DFT results

Compound & Space group & Case & Functional & Mg–O separation in the most stable configuration found [angstrom] \\
\hline
Mo & Im$\bar{3}$m, cubic & interstitial O paired with Mg substituting for Mo, periodic simulation cell of 108 sites & r²SCAN & 1.84 \\